DFT results

## orthorhombic AuSi4 (#68)
DFT-PBEsol results
remark: doubtful: the k-mesh, or the interpolation on it, may be too coarse
density of states within about 0.2 eV of the Fermi level: 0.387 states/eV per atom

## monoclinic ordered CdSe0.125S0.375Te0.5 (#5)
DFT-PBEsol results
electron effective mass: 0.07 electron masses

## orthorhombic Fe5Al6 (#71)
DFT-r2SCAN results
density of states within about 0.4 eV of the Fermi level: 0.658 states/eV per atom
spin polarisation near the Fermi level: -40.22 %
largest spin moment on one atom: 2.179 μB

## hexagonal ZrNiGa (#189)
DFT-PBEsol results
density of states within about 0.2 eV of the Fermi level: 0.404 states/eV per atom

## orthorhombic Ag2AuCu5 (#38), at 15 GPa
r²SCAN+D3(BJ) results
volume: 12.5 Å³ per atom

## monoclinic GdY3Lu4O12 (#6)
DFT-HSE06 results
hole mass (harmonic mean over directions): 0.882 m_e
largest spin moment on one atom: 6.924 μB

## monoclinic C6H8N2O2 (#14), at 4 GPa
r²SCAN+D3(BJ) results
electron effective mass: 2.25 electron masses

## monoclinic ordered LaAl0.75Ga0.25 (#12)
DFT-PBEsol results
bulk modulus: 57 GPa

## rhombohedral Cd5Hg2S6Se (#160)
Stillinger-Weber (force field) results
elastic constant C44: 31.45 GPa
Poisson's ratio (Hill average): 0.262
longitudinal speed of sound in a polycrystal: 4.304 km/s
transverse speed of sound in a polycrystal: 2.446 km/s
elastic Debye temperature: 275.6 K

## Mn2Ni3Zn (P-3m1)
DFT-PBEsol results
magnetic moment: 1.43 μB per atom

## trigonal Hf3WSi2C6 (#156)
MACE-MPA-0 (machine-learned potential) results
elastic constant C44: 12.38 GPa
Poisson's ratio (Hill average): 0.409

## tetragonal PdIn2F5 (#123), (001) biaxial strain, ε = +1%
AM05 results
density of states within about 0.2 eV of the Fermi level: 0.066 states/eV per atom